compound, space group, case, theory, remark, maximum zone-center phonon frequency (no LO-TO splitting) [1/cm]
ZrS2, -, sheet, PET-OMAD-S+D3(BJ) (machine-learned potential), without LO-TO splitting, 343
SrBa2F6, "P-3m1, trigonal", -, DFT (r2SCAN), without LO-TO splitting, 324
In2GaAlO6, "P-6m2, hexagonal", +1.5% uniaxial strain along [0001], DFT (PBEsol), without LO-TO splitting, 692
Ca3LaGe8, "P-4m2, tetragonal", -, PET-OMAD-S (machine-learned potential), without LO-TO splitting, 264